Computed values

According to r²SCAN, Pd3Pt2Au3 (space group Immm, no. 71) has a PDOS(EF) of palladium 4d orbitals per eV per atom of Pd of 1.15, a PDOS(EF) of platinum 5d orbitals per eV per atom of Pt of 1.46 and a PDOS(EF) of gold 5d orbitals per eV per atom of Au of 0.32.